Computed values

amorphous SiBCN containing 8 atomic percent hydrogen (modeled as Si28B24N54C8H10), reaction B-C + H2 → B-H + H-C of one molecule with one B-C bond, at one 1.42 Å bond picked for a low product, with the attacked B bonded to 1 N and 1 C, and the leaving C to 1 B and 2 Si at angles of 117° and 125° to the bond by r²SCAN+rVV10 (remark: the glass is a bond-switching model; other bonds change too; this glass's gap and easiest reactions may be those of defects; the attacked bond doesn't fully break) -> transition-state ΔZPE with respect to the free molecule and the bare glass 0.11 eV, ZPVE contribution to the reaction energy ΔE_r (w.r.t. the gas-phase reactant and guest-free glass) 0.30 eV